DFT results

When ScNb2Fe9 (R-3m, rhombohedral) is calculated with DFT (r2SCAN), the ⟨q_Bader⟩(Sc) is 1.60 e, the ⟨q_Bader⟩(Nb) is 0.91 e and the ⟨q_Bader⟩(Fe) is -0.38 e.

We ran DFT (r2SCAN) on AcPt2Pb (Pmma, orthorhombic) and found that its ⟨q_Bader⟩(Ac) is 1.74 e, its ⟨q_Bader⟩(Pt) is -0.81 e and its ⟨q_Bader⟩(Pb) is -0.12 e.

When Zr3Ni4Sb4 (I-42m, tetragonal) is calculated with DFT (r2SCAN), the ⟨q_Bader⟩(Zr) is 1.57 e, the ⟨q_Bader⟩(Ni) is -0.71 e and the ⟨q_Bader⟩(Sb) is -0.47 e.

When Cr2FeGe (Ama2, orthorhombic) is calculated with DFT (r2SCAN), the ⟨q_Bader⟩(Cr) is 0.45 e, the ⟨q_Bader⟩(Fe) is 0.02 e and the ⟨q_Bader⟩(Ge) is -0.92 e.

When TiCrMn2 (P4/mmm) is calculated with DFT (r2SCAN), the ⟨q_Bader⟩(Ti) is 1.02 e, the ⟨q_Bader⟩(Cr) is 0.16 e and the ⟨q_Bader⟩(Mn) is -0.59 e.

We ran r2SCAN+rVV10 on C18H12N2O2 (P-1, triclinic) and found that its ⟨q_Bader⟩(C) is 0.19 e, its ⟨q_Bader⟩(H) is 0.14 e, its ⟨q_Bader⟩(O) is -1.25 e and its ⟨q_Bader⟩(N) is -1.31 e.

When PtSn4 (P4/nbm, tetragonal) is calculated with DFT (r2SCAN), the ⟨q_Bader⟩(Pt) is -1.28 e and the ⟨q_Bader⟩(Sn) is 0.32 e.

When V3Cr4Mn (P4/mmm, tetragonal) is calculated with DFT (r2SCAN), the ⟨q_Bader⟩(V) is 0.45 e, the ⟨q_Bader⟩(Cr) is -0.29 e and the ⟨q_Bader⟩(Mn) is -0.21 e.

We ran DFT (r2SCAN) on Ba2NbSbO6 (Pmmn, orthorhombic) and found that its ⟨q_Bader⟩(Ba) is 1.62 e, its ⟨q_Bader⟩(Nb) is 2.78 e, its ⟨q_Bader⟩(Sb) is 1.94 e and its ⟨q_Bader⟩(O) is -1.32 e.

We ran DFT (r2SCAN) on MnPt2Cu5 (Pbam) and found that its ⟨q_Bader⟩(Mn) is 0.91 e, its ⟨q_Bader⟩(Pt) is -0.84 e and its ⟨q_Bader⟩(Cu) is 0.15 e.

When C16H10O6 (P21/c) is calculated with r2SCAN+rVV10, the ⟨q_Bader⟩(C) is 0.32 e, the ⟨q_Bader⟩(H) is 0.20 e and the ⟨q_Bader⟩(O) is -1.18 e.

When Mn3C (Cmcm) is calculated with DFT (r2SCAN), the ⟨q_Bader⟩(Mn) is 0.49 e and the ⟨q_Bader⟩(C) is -1.48 e.

When HfMoGa2 (Pnma) is calculated with DFT (r2SCAN), the ⟨q_Bader⟩(Hf) is 1.44 e, the ⟨q_Bader⟩(Mo) is -0.16 e and the ⟨q_Bader⟩(Ga) is -0.64 e.

We ran DFT (r2SCAN) on Mg2Pd3Ga9 (C2/c, monoclinic) and found that its ⟨q_Bader⟩(Mg) is 1.59 e, its ⟨q_Bader⟩(Pd) is -1.08 e and its ⟨q_Bader⟩(Ga) is 0.01 e.

We ran r2SCAN+rVV10 on CrV3Se8 (R-3m, rhombohedral) and found that its ⟨q_Bader⟩(Cr) is 1.17 e, its ⟨q_Bader⟩(V) is 1.41 e and its ⟨q_Bader⟩(Se) is -0.68 e.

When Li2PdAl (F-43m, cubic) is calculated with DFT (r2SCAN), the ⟨q_Bader⟩(Li) is 0.84 e, the ⟨q_Bader⟩(Pd) is -2.50 e and the ⟨q_Bader⟩(Al) is 0.83 e.

We ran r2SCAN+rVV10 on C19H11N3 (P-1) and found that its ⟨q_Bader⟩(C) is 0.15 e, its ⟨q_Bader⟩(H) is 0.08 e and its ⟨q_Bader⟩(N) is -1.26 e.

We ran r2SCAN+rVV10 on Cs3Nb2OCl10 (I4/mmm, tetragonal) and found that its ⟨q_Bader⟩(Cs) is 0.89 e, its ⟨q_Bader⟩(Nb) is 2.44 e, its ⟨q_Bader⟩(O) is -1.05 e and its ⟨q_Bader⟩(Cl) is -0.65 e.

When La6AuIn5 (Immm) is calculated with DFT (r2SCAN), the ⟨q_Bader⟩(La) is 1.25 e, the ⟨q_Bader⟩(Au) is -1.53 e and the ⟨q_Bader⟩(In) is -1.19 e.

When DyMoO4F (P21/c) is calculated with DFT (r2SCAN), the ⟨q_Bader⟩(Dy) is 2.33 e, the ⟨q_Bader⟩(Mo) is 2.77 e, the ⟨q_Bader⟩(O) is -1.08 e and the ⟨q_Bader⟩(F) is -0.80 e.

We ran r2SCAN+U+rVV10 on NiRe2O8·4H2O (P-1, triclinic) and found that its ⟨q_Bader⟩(Ni) is 1.44 e, its ⟨q_Bader⟩(Re) is 2.96 e, its ⟨q_Bader⟩(O) is -1.04 e and its ⟨q_Bader⟩(H) is 0.64 e.

We ran DFT (r2SCAN) on YPd5As (P4/mmm) and found that its ⟨q_Bader⟩(Y) is 1.75 e, its ⟨q_Bader⟩(Pd) is -0.38 e and its ⟨q_Bader⟩(As) is 0.12 e.

We ran DFT (r2SCAN) on Sc5SiSe5 (C2/m, monoclinic) and found that its ⟨q_Bader⟩(Sc) is 1.69 e, its ⟨q_Bader⟩(Si) is -1.89 e and its ⟨q_Bader⟩(Se) is -1.31 e.

We ran DFT (r2SCAN) on Zr5AgIn3 (P63/mcm) and found that its ⟨q_Bader⟩(Zr) is 1.00 e, its ⟨q_Bader⟩(Ag) is -0.81 e and its ⟨q_Bader⟩(In) is -1.40 e.